Simulation summary

compound  symmetry  system  functional  remark  result
SnHfO3  R3m  -1.5% biaxial strain in the (0001) plane  LAK  -  energy relative to the unstrained cell 6.843 meV/atom; mean in-plane stress, positive in tension -4.785 GPa
SnSi4Ge2C  Cm  -3% biaxial strain in the (001) plane  DFT (PBEsol)  doubtful  energy relative to the unstrained cell 16.17 meV/atom
Sc6WO12  R-3  +5.4% shear strain between [1-100] and [0001]  SevenNet-0 (machine-learned potential)  -  energy relative to the unstrained cell 8.619 meV/atom; shear stress 4.364 GPa
palmierite-type Ba3V2O8  -  +1.5% uniaxial strain along [1-100], other dimensions held  r2SCAN+D3(BJ)-ATM+SOC  -  energy relative to the unstrained cell 1.241 meV/atom; uniaxial stress, positive in tension 1.654 GPa
rocksalt ZrN  -  +6.75% shear strain between [001] and [110]  optPBE-vdW  doubtful  energy relative to the unstrained cell 18.47 meV/atom
K3In2Br5  I4/mmm  +1.12% shear strain between [110] and [001]  CAM-B3LYP  -  energy relative to the unstrained cell 0.069 meV/atom; shear stress 0.052 GPa
InSnSb  P63mc  -2.4% uniaxial strain along [0001]  HSEsol+SOC  -  energy relative to the unstrained cell 3.483 meV/atom; uniaxial stress, positive in tension -1.342 GPa
Al4N3P  Pm  +1.5% biaxial strain in the (001) plane  TPSS  -  energy relative to the unstrained cell 4.947 meV/atom; mean in-plane stress, positive in tension 4.213 GPa